Computed values

At the revPBE level, Ni3P [P63/mmc] (remark: doubtful: it includes the strain energy of another functional's geometry) shows a formation energy from the elements of -0.19 eV/atom. Experimentally, Ni3P (I-4) has a formation enthalpy of -50.2 kcal/mol (298 K).
According to r2SCAN, TiTa2NbC4 [P2/m, No. 10] (+1.5% biaxial strain parallel to (001)) has a V/N of 11.2 Å³/atom.
At the PBE level, Ga4N3As [Pmm2, No. 25] shows a unit cell dimension a of 3.385 Å, a b of 6.956 Å, a c-axis length of 4.819 Å, a density of 5.793 g/cc, a mean NN distance of 2.052 Å and a shortest center-to-vertex distance in the N coordination polyhedron of 1.976 Å.
According to rev-vdW-DF2, cubic cesium trichlorogermanate has a minimum optical phonon frequency ω_min at the Γ point (imaginary modes negative) of -96.45 cm⁻¹.
At the PBE level, NiGa2S2Se2 [C2] (remark: doubtful: it includes the strain energy of another functional's geometry) shows a formation energy from the elements of -0.49 eV/atom.
At the PBEsol level, Fe3O4 [F-43m] shows a Hill-averaged shear modulus G_H of 51.03 GPa, a Young's modulus (Voigt–Reuss–Hill average) of 137.0 GPa, a maximum spin magnetic moment on a single atom of 3.412 μ_B, a VRH Poisson's ratio of 0.343, a v_L (polycrystal) of 6.321 km/s and a transverse sound velocity v_t of the polycrystalline aggregate of 3.091 km/s. Experiment gives Fe3O4 (Fd-3m) an ordered moment of 3.6 μB (single crystal, for Fe, 298 K, B (octahedral) site, possibly 1.2% Ti, room temperature uncertain). Experiment gives Fe3O4 (magnetite, Fd-3m) a Young's modulus of 230.8 GPa, a Poisson's ratio of 0.26 (isotropic mean value for mineral) and a longitudinal speed of sound of 7410 m/s. Experiment gives Fe3O4 (magnetite, inverse spinel, Fd-3m) a shear modulus of 60.3 GPa (single crystal, Voigt-Reuss-Hill average from single-crystal constants, GHz ultrasonic interferometry) and a transverse speed of sound of 3407 m/s (single crystal, isotropic aggregate average from single-crystal constants, GHz ultrasonic interferometry).
At the PBE level, BaAg4La [F-43m, No. 216] (constrained to the BaMg4La lattice) shows a computed band gap E_g of 0.00 eV.
According to PBE+U, KCo3Al8O17 [R3m, No. 160] has a formation energy from the elements of -2.81 eV/atom.